| Crystal | System | Method | Remark | Equilibrium defect charge state across the full band gap of In0.5Ga0.5As [e] |
|---|---|---|---|---|
| regular As-As bond near the Al2O3/As-terminated In0.5Ga0.5As(001) interface | 1.2 Å into the In0.5Ga0.5As from interface 1, the upper As-terminated (001) face of In0.5Ga0.5As against Al2O3 | DFT (r2SCAN) | one site in one model; shallow levels aren't counted | 0.00 |